- CdS [No. 216], 1/2[1-10](111) slip, slip between the closely spaced atomic planes (glide set): PBEsol on r2SCAN geometries (remark: not checked against measurements) γ_us (normal relaxation only) 2137 mJ/m²
- NbAs [I41md], slip by [010] on (001), between atomic planes 1.97 Å apart: RPBE on r2SCAN geometries (remark: not checked against measurements) γ_us (normal relaxation only) 1705 mJ/m²
- Si [No. 227], 1/2[1-10](111) slip, shuffle-set slip, 2×10²⁰ valence-band holes per cubic centimeter: HSE06 on r2SCAN geometries (remark: not checked against measurements; the cell has little or no gap) γ_us (normal relaxation only) 1890 mJ/m²
- Cu3Au [Pm-3m], slip by 1/2[1-10] on (111), between atomic planes 2.09 Å apart, under 3% compressive strain along the plane's normal, counting the work against that constant stress: RPBE on r2SCAN geometries (remark: not checked against measurements) γ_us (normal relaxation only) 610 mJ/m², generalised stacking fault energy at complete slip, with relaxation restricted to the normal direction 138 mJ/m²